Within PBEsol, CdInAlO4 (R3m, #160) ([11-20] axis strained by +2%, remaining dimensions unchanged) is found to have a strain energy of 2.893 meV/atom and a stress along the uniaxial loading direction (positive for tension) of 4.083 GPa.

Within PBEsol, HfWO5 (Pmn2_1, #31) (uniaxially strained by -0.5% along [100]) is found to have a strain energy of 0.322 meV/atom and a stress along the uniaxial loading direction (positive for tension) of -1.285 GPa.

Within PET-OMat-S (machine-learned potential), IrCoGeSi (P2_1, #4) (uniaxially strained by +1.5% along [100]) is found to have a strain energy of 1.037 meV/atom and a stress along the uniaxial loading direction (positive for tension) of 1.620 GPa.

Within PW91, Cd3Hg2Zn2Te7 (R3m, #160) ((0001) plane strained biaxially by +1.5%) is found to have a strain energy of 3.333 meV/atom and a mean biaxial stress (tension positive) of 1.091 GPa.

Within GFN1-xTB (tight binding), TiO2-B (+3% biaxial strain in (001), no Poisson relaxation) is found to have a strain energy of 18.48 meV/atom and a mean biaxial stress (tension positive) of 8.460 GPa.

Within PBE, Cd4SSe2Te (Pm, #6) ([010] axis strained by +1.5%, remaining dimensions unchanged) is found to have a strain energy of 0.990 meV/atom and a stress along the uniaxial loading direction (positive for tension) of 0.935 GPa.

GaAl4P5 (R3m) (+3% biaxial strain in the (0001) plane) was studied in GFN1-xTB (tight binding), where its strain energy equals 17.02 meV/atom and its mean biaxial stress (tension positive) equals 4.012 GPa.

Sr3Ti2HfO9 (P4/mmm) (+0.75% biaxial strain in the (001) plane) was studied in PET-OMat-S (machine-learned potential), where its strain energy equals 1.617 meV/atom and its mean biaxial stress (tension positive) equals 2.596 GPa.

Ge2Sb2Se5 (Cm) (+1.6% biaxial strain in the (010) plane) was studied in r²SCAN, where its strain energy equals 2.616 meV/atom and its mean biaxial stress (tension positive) equals 0.987 GPa.

Within PET-OMat-S (machine-learned potential), SnWO5 (Pm, #6) ((010) plane strained biaxially by +0.75%) is found to have a strain energy of 1.640 meV/atom and a mean biaxial stress (tension positive) of 2.444 GPa.

Within MACE-MPA-0 (machine-learned potential), a two-dimensional crystal of AgBP2S6 (biaxial in-plane strain ε = -1.5%) is found to have a strain energy of 3.256 meV/atom and a mean in-plane stress (σ_xx + σ_yy)/2 (negative in compression) of -1.066 N/m.

Within rigid-ion Morse (force field), Mg2TiSnO6 (R3, #146) ((10-10) plane strained biaxially by -2.4%) is found to have a strain energy of 11.78 meV/atom and a mean biaxial stress (tension positive) of -7.344 GPa.

Within rigid-ion Morse (force field), hexagonal Gd2O3 (+2% biaxial strain in (0001), no Poisson relaxation) is found to have a strain energy of 9.830 meV/atom and a mean biaxial stress (tension positive) of 5.032 GPa.

Pd6Ge2Si (P-62m, #189) ((0001) plane strained biaxially by +2.4%) was studied in PBE (remark: doubtful), where its strain energy equals 7.272 meV/atom.

NaBiTi2O6 (R3, #146) ([0001] axis strained by +1.6%, remaining dimensions unchanged) was studied in PBEsol, where its strain energy equals 1.574 meV/atom and its stress along the uniaxial loading direction (positive for tension) equals 2.638 GPa.

ordered In0.75Ga0.25Te (I422, #97) ((001) plane strained biaxially by +0.75%) was studied in PET-MAD-S 1.6 (machine-learned potential), where its strain energy equals 0.447 meV/atom and its mean biaxial stress (tension positive) equals 0.294 GPa.

Li2GeTeO6 (R3, #146) ((0001) plane strained biaxially by -1%) was studied in PET-OMat-S (machine-learned potential), where its strain energy equals 1.747 meV/atom and its mean biaxial stress (tension positive) equals -2.918 GPa.

CdI2-type HfSe2 ((0001) plane strained biaxially by -3%) was studied in LDA, where its strain energy equals 19.58 meV/atom and its mean biaxial stress (tension positive) equals -4.575 GPa.

Ga3AlO6 (Cm) (+1.6% biaxial strain in the (001) plane) was studied in PBEsol, where its strain energy equals 5.358 meV/atom and its mean biaxial stress (tension positive) equals 5.474 GPa.

InGa5N6 (Cm, #8) (-1.5% biaxial strain in (001), no Poisson relaxation) was studied in SevenNet-l3i5 (machine-learned potential), where its strain energy equals 6.768 meV/atom and its mean biaxial stress (tension positive) equals -6.016 GPa.

cubic perovskite SrNbO3 ([111] axis strained by +2.4%, remaining dimensions unchanged) was studied in PET-OMAD-S (machine-learned potential), where its strain energy equals 5.627 meV/atom and its stress along the uniaxial loading direction (positive for tension) equals 5.718 GPa.

Mg6CdZnO8 (P2/m, #10) ((010) plane strained biaxially by +0.5%) was studied in PBEsol, where its strain energy equals 0.378 meV/atom and its mean biaxial stress (tension positive) equals 1.649 GPa.

Within CHGNet 0.3.0 (machine-learned potential), SrFeCO2 (P4/mmm) (-0.75% uniaxial strain along [001]) is found to have a strain energy of 0.424 meV/atom and a stress along the uniaxial loading direction (positive for tension) of -2.226 GPa.

Within MACE-MPA-0 (machine-learned potential), Mg2InGa3O8 (R-3m) (+0.8% biaxial strain in the (0001) plane) is found to have a strain energy of 1.395 meV/atom and a mean biaxial stress (tension positive) of 2.430 GPa.